BaZnOS(010) (space group Cmcm), S-terminated, with Ba beneath
functional: DFT (r2SCAN)
isotropic surface stress f (tensile positive): 0.7 N/m